With HISS, we obtain for a sheet of PtSSe an ionization energy of 6.71 eV.
Calculations on the (110) surface of CsVCl₆ in F-43m (10.6 Å film) with DFT (PBEsol) yield an electron affinity of 6.17 eV.
With r2SCAN meta-GGA, we obtain for neutral V_In in Hf₂Pt₂InSb in Fdd2 (24-atom cell) a mean outward shift of the defect site's first shell of neighbours of -0.013 Å and a largest shift of a host atom of 0.086 Å.
With PET-MAD-S 1.6 (machine-learned potential), we obtain for SrRuRhP₂ in I-4m2 a formation energy of -1.07 eV/atom.
Calculations on the (010) surface of Au₂Ag₃ in Fdd2 (10.5 Å film) with HSE06 hybrid DFT (remark: doubtful: it includes the strain energy of another functional's geometry) yield a surface energy of 0.79 J/m2.
With DFT (PBEsol), we obtain for Ta_Hf in HfWSi in Pnma (1 in 8) a density of states within about 0.4 eV of the Fermi level of 0.433 states/eV per atom.
With DFT (PBEsol), we obtain for FeGa in R-3m a density of states within about 0.4 eV of the Fermi level of 0.748 states/eV per atom, a spin polarisation near the Fermi level of -30.54 % and a largest spin moment on one atom of 2.068 μB.
Calculations on Co_Ni in L10 NiPt in P4/mmm (1 in 16) with r2SCAN meta-GGA yield a density of states within about 0.4 eV of the Fermi level of 1.014 states/eV per atom, a spin polarisation near the Fermi level of -60.01 %, a net spin moment of the cell of 22.24 μB and a largest spin moment on one atom of 2.232 μB.
Calculations on ordered ZnTe₀.₂₅S₀.₂₅Se₀.₅ in Pm with PET-OMat-S (machine-learned potential) yield an elastic Debye temperature of 260.2 K.
Calculations on a neutral O interstitial in Ag2RhCl6 in R-3 (36-atom cell) with HSE06+D3(BJ) yield a density of states within about 0.4 eV of the Fermi level of 0.497 states/eV per atom.
With r2SCAN meta-GGA, we obtain for Fe_Cu (next to 8 Cu and 4 Ga) in AuCu₅Ga₂ in I4/mmm (1 in 20) a lattice constant a of 5.319 Å, a lattice constant c of 7.405 Å, a mean distance from the doped site to its 12 nearest neighbours of 2.649 Å and a change in volume per atom of 0.162 %.
With HSE06 hybrid DFT, we obtain for the (010) surface of Bi₃SbSe₆ in P2₁/m (4.1 Å film) an electron affinity of 3.54 eV.
Calculations on a neutral P-on-S antisite in a sheet of YZnPS (32-atom cell) with r2SCAN meta-GGA (remark: doubtful: differences from other cells or methods may come from unequal k-meshes, smearings or other settings) yield a largest spin moment on one atom of 0.524 μB.
With HSE06 hybrid DFT, we obtain for the (0001) surface of Mg3YSc3 in P63/m (5.2 Å film) a density of states within about 0.2 eV of the Fermi level of 1.422 states/eV per atom.
Calculations on Cu₄BiP₁₀ in R3m with PBEsol+D3(BJ) yield a density of states within about 0.4 eV of the Fermi level of 0.158 states/eV per atom.
With r2SCAN meta-GGA, we obtain for Ti_Sc in ScInF₄ in P-1 (1 in 6) a substitution energy of 2.34 eV.